β-ZrF$_{4}$(100) carrying one extra ZrF$_{4}$ formula unit, ligand transfer F* + SiCl2(CH3)2 → Cl* + SiFCl(CH3)2, which hands Cl to the added Zr atom (originally bonded to 6 F), simulation cell with a 1.54 nm² cross-section parallel to the surface by r2SCAN+rVV10 → r(Cl-Zr) at the TS, bond formed 2.49 Å, r(Si-F) at the TS, bond formed 1.87 Å, Si-Cl separation at the saddle point (bond broken in the reaction) 2.52 Å, F-Zr separation at the saddle point (bond broken in the reaction) 2.10 Å, ν$_{imag}$ of the transition state (lower bound) 121 1/cm
fluorinated monoclinic ZrO$_{2}$($\bar{1}$11) surface at a F coverage of 18.0 nm⁻², ligand transfer F* + TiCl4 → Cl* + TiFCl3, which hands Cl to a top Zr atom (originally bonded to 5 F and 3 O), simulation cell with a 1.33 nm² cross-section parallel to the surface by r2SCAN+rVV10 (remark: the starting site has a lower form; the surface is metastable, as it has a lower form) → r(Cl-Zr) at the TS, bond formed 2.74 Å, r(Ti-F) at the TS, bond formed 1.90 Å, Ti-Cl separation at the saddle point (bond broken in the reaction) 2.96 Å, F-Zr separation at the saddle point (bond broken in the reaction) 2.17 Å, ν$_{imag}$ of the transition state (lower bound) 44 1/cm